Compound	Symmetry	Functional	Result
Sr2Pd4Ga3Sn	P-4m2, tetragonal	r²SCAN	Pd 4d orbital occupancy per atom 9.4; EF-referenced center of mass of the occupied Pd 4d partial DOS -3.32 eV; Ga 4s orbital occupancy per atom 1.4; EF-referenced center of mass of the occupied Ga 4s partial DOS -6.37 eV; Ga 4p orbital occupancy per atom 2.3; EF-referenced center of mass of the occupied Ga 4p partial DOS -2.65 eV
LiZr2Cd5	I4/mmm, tetragonal	r²SCAN	ρλ along the worst axis 26.8 ×10⁻¹⁶ Ω m²
Zn2In	P6_3/mmc, hexagonal	r²SCAN	reflectivity for light of wavelength 450 nm 88 %; reflectivity for light of wavelength 550 nm 86 %; reflectivity for light of wavelength 633 nm 87 %; reflectivity for light of wavelength 650 nm 87 %
Na3Ba7Pd2	Cmmm, orthorhombic	r²SCAN	ρλ along the worst axis 53.0 ×10⁻¹⁶ Ω m²
TiNb3(PO4)6	P1, triclinic	r2SCAN+U	bulk modulus 68.3 GPa
Mg2Ag3Ga	P2/m, monoclinic	r²SCAN	Ag 4d orbital occupancy per atom 9.8; EF-referenced center of mass of the occupied Ag 4d partial DOS -5.55 eV; Ga 4s orbital occupancy per atom 1.5; EF-referenced center of mass of the occupied Ga 4s partial DOS -6.48 eV; Ga 4p orbital occupancy per atom 2.9; EF-referenced center of mass of the occupied Ga 4p partial DOS -3.34 eV
La3GaSi2	Pnma	r²SCAN	DOS at EF 0.53 per eV per atom
CuCrGeS4	Imma, orthorhombic	r²SCAN	hole effective mass along a 0.64 mₑ; effective mass of holes in the c direction 1.1 mₑ; hole mass along the b-axis 1.4 mₑ
Ba4ZnPu3O12	P-1, triclinic	r2SCAN+U	hull distance 22 meV/atom; calculated density 8.00 g/cc
Y3MgAlS7	P6_3, hexagonal	r²SCAN	principal component of the electric field gradient at the aluminum site -0.25 ×10²¹ V/m²; quadrupole asymmetry parameter for aluminum 0.00; Al NQCC (absolute value) 0.892 MHz; highest-frequency Al NQR line 0.268 MHz
Tl2RuBr6	C2/m, monoclinic	HSE	theoretical band gap 1.29 eV
Tl2NpBr8	C2/m, monoclinic	r2SCAN+rVV10	volume 34.4 Å³/atom